Computed values

Task: estimate the HSE06 result for HgCdAu4Br8 (Amm2, orthorhombic).
Answer: threshold energy for strong absorption (10 per micrometer) 4.182 eV, optical reflectance for 589 nm light 13.65 %, refractive index n (λ = 589 nm) 2.172, k at 589 nm 0.000, refractive index n (λ = 193 nm) 1.954 and k at 193 nm 1.278

Q: What does AM05 give for HfV2Ta6C6 (Immm) (remark: doubtful: it includes the strain energy of another functional's geometry)?
A: The formation energy per atom is -0.61 eV/atom.

Q: What does r²SCAN give for Pt3Mo (Pm-3m, cubic) (under biaxial strain of -1.5% in the (001) plane) (remark: doubtful)?
A: The atomic volume is 15.3 Å^3/atom.

Q: What does SCAN give for Ru3CuAl4 (Cmmm)?
A: The DOS within ~0.2 eV of EF is 0.258 states/eV per atom.

Q: What does PBEsol give for AuZrMg (P4/nmm, tetragonal)?
A: The bulk elastic modulus is 75 GPa.

Q: What does HSE06 give for Pt4Al (I4/m)?
A: The DOS within ~0.2 eV of EF is 0.639 states/eV per atom.

Q: What does PBEsol give for Ga4Fe3Mn2 (P-3m1, trigonal) (at 12 GPa)?
A: The atomic volume is 11.3 Å^3/atom.

Task: estimate the PBEsol result for Al4RuRh2 (R3m, rhombohedral) (remark: doubtful: the average over energy may be far from the value at the Fermi level itself, and can even change the other way).
Answer: DOS within ~0.2 eV of EF 0.609 states/eV per atom

Q: What does MS-B86bl give for zirconium(IV) selenide (P4/nmm, tetragonal) (lattice fixed to that of PuSe2)?
A: The theoretical bandgap is 0.00 eV.
When unstrained ZrSe2 (1T, P-3m1) is measured, the band gap is 1.1 eV.

Q: What does MS0 give for Mo3NbS2Se6 (P-6m2, hexagonal) (remark: doubtful: it includes the strain energy of another functional's geometry)?
A: The formation energy per atom is -0.71 eV/atom.

Task: estimate the PET-OMAD-S (machine-learned potential) result for ScSH (P-6m2, hexagonal).
Answer: bulk elastic modulus 96 GPa

Task: estimate the PET-OMat-S (machine-learned potential) result for Cr6CSe2 (C2/m, monoclinic).
Answer: G_Hill 29.68 GPa, E_VRH 81.61 GPa, ν (Hill average) 0.375, isotropic aggregate VP 4.572 km/s, transverse wave speed cT in a polycrystalline solid 2.046 km/s and Debye temperature from elastic constants 295.8 K